DFT results

a free-standing (010) film of 2 cation layers cut from brookite (Pbca) TiO2 (indexed on a 9.2 × 5.4 × 5.1 Å cell, bare) was studied in one-shot HSE06 on r²SCAN+rVV10 orbitals and geometries (remark: not checked against measurements; the film left that phase as it relaxed, and what it became depends on the search; these methods wrongly put other TiO2 phases below rutile), where its excess energy over the rutile-type (P42/mnm) bulk crystal equals 529.0 meV per cation.